First-principles data

413 MAX phase AlTi4N3 by PET-MAD-S 1.6 (machine-learned potential) -> lowest zone-centre optic mode frequency (negative when imaginary) 70.26 cm-1
ScYN2 [#123] by DFT (PBE) -> lowest zone-centre optic mode frequency (negative when imaginary) -140.7 cm-1
rhombohedral perovskite lanthanum aluminum oxide by PET-OMat-S+D3(BJ) (machine-learned potential) -> lowest zone-centre optic mode frequency (negative when imaginary) -45.43 cm-1
TiAl2SrO6 [#121] by r2SCAN meta-GGA -> lowest zone-centre optic mode frequency (negative when imaginary) -319.6 cm-1